| compound | space group | functional | E_f [eV/atom] | observed |
|---|---|---|---|---|
| KH | Fm-3m | PBE | -0.2 | formation enthalpy -57.7 kJ/mol (fcc) |